DFT results

F5 K1 Ni1 in P2<sub>1</sub>/c, no. 14 by HSE => computed smallest direct gap 3.42 eV
wurtzite MgSe in P63mc by HSE => computed smallest direct gap 3.68 eV, computed SOC-corrected band gap 3.56 eV [measured: MgSe (zinc blende, F-43m): band gap = 4.05 eV (300 K)]
Al3 K1 P4 Sn1 in P3m1, no. 156 by HSE => computed smallest direct gap 1.07 eV
Ru2ZrSn in Fm-3m by HSE => computed smallest direct gap 0.53 eV